Ba<sub>5</sub>Ta<sub>4</sub>O<sub>15</sub> (10-13) [No. 164]; DFT (r2SCAN); surface energy 0.92 J/m2
Ta<sub>3</sub>NbNi<sub>2</sub> (113) [No. 42], spin-paired calculation; DFT (r2SCAN); surface energy 2.70 J/m2
Ti2Cu2O [P-3m1], (01-11) surface; DFT (r2SCAN); surface energy 1.11 J/m2
WNiBe (031) [No. 74], spin-paired calculation; DFT (r2SCAN); surface energy 3.32 J/m2
Ti<sub>2</sub>RuOs (331) [No. 225]; DFT (r2SCAN); surface energy 3.18 J/m2
Laves phase Mg<sub>2</sub>Ir<sub>3</sub>Si (10-12); DFT (r2SCAN); surface energy 1.66 J/m2
Sn<sub>9</sub>Sb<sub>6</sub>OSe<sub>2</sub> (10-10) [No. 157]; DFT (r2SCAN); surface energy 0.35 J/m2
AlPoI (010) [No. 31]; r2SCAN+rVV10; surface energy 0.11 J/m2